r2SCAN predicts that Ca2PbF8 [C2/m] has an average Bader volume per Ca atom of 11.6 Å^3, an average Bader volume per Pb atom of 12.7 Å^3 and an average Bader volume per F atom of 15.2 Å^3. r2SCAN gives Sc3Rh2Zn [P4/mmm, No. 123] an average Bader volume per Sc atom of 10.8 Å^3, an average Bader volume per Rh atom of 24.1 Å^3 and an average Bader volume per Zn atom of 22.6 Å^3. r2SCAN predicts that PtSnGe [F-43m] has an average Bader volume per Pt atom of 23.4 Å^3, an average Bader volume per Sn atom of 19.7 Å^3 and an average Bader volume per Ge atom of 18.4 Å^3. r2SCAN+U gives Ni2Fe3W(PO4)6 [R3, No. 146] an average Bader volume per Ni atom of 10.4 Å^3, an average Bader volume per Fe atom of 7.4 Å^3, an average Bader volume per W atom of 9.8 Å^3, an average Bader volume per P atom of 2.8 Å^3 and an average Bader volume per O atom of 15.0 Å^3. r2SCAN predicts that Li2HfZrIr2Ge2 [P-4m2, No. 115] has an average Bader volume per Li atom of 3.1 Å^3, an average Bader volume per Hf atom of 14.0 Å^3, an average Bader volume per Zr atom of 14.0 Å^3, an average Bader volume per Ir atom of 24.8 Å^3 and an average Bader volume per Ge atom of 18.7 Å^3. r2SCAN predicts that SrNb2O4 [Pbcm, No. 57] has an average Bader volume per Sr atom of 18.0 Å^3, an average Bader volume per Nb atom of 11.5 Å^3 and an average Bader volume per O atom of 13.2 Å^3. r2SCAN predicts that Mg3ZrAg2 [P4/mmm, No. 123] has an average Bader volume per Mg atom of 7.2 Å^3, an average Bader volume per Zr atom of 35.0 Å^3 and an average Bader volume per Ag atom of 30.4 Å^3. r2SCAN+rVV10 predicts that Rb2BaMgBi2 [Pmc21] has an average Bader volume per Rb atom of 31.7 Å^3, an average Bader volume per Ba atom of 31.1 Å^3, an average Bader volume per Mg atom of 11.1 Å^3 and an average Bader volume per Bi atom of 64.4 Å^3. r2SCAN predicts that YZn4 [I4/mmm, No. 139] has an average Bader volume per Y atom of 15.8 Å^3 and an average Bader volume per Zn atom of 17.5 Å^3. r2SCAN+rVV10 predicts that C15H12N2O6 [P-1] has an average Bader volume per C atom of 8.4 Å^3, an average Bader volume per H atom of 5.8 Å^3, an average Bader volume per O atom of 16.9 Å^3 and an average Bader volume per N atom of 8.8 Å^3. r2SCAN gives Y7Sn3C2 [I4/mmm, No. 139] an average Bader volume per Y atom of 17.1 Å^3, an average Bader volume per Sn atom of 47.4 Å^3 and an average Bader volume per C atom of 18.8 Å^3. r2SCAN predicts that BaZn3Sn3 [R-3m] has an average Bader volume per Ba atom of 29.7 Å^3, an average Bader volume per Zn atom of 17.0 Å^3 and an average Bader volume per Sn atom of 34.2 Å^3.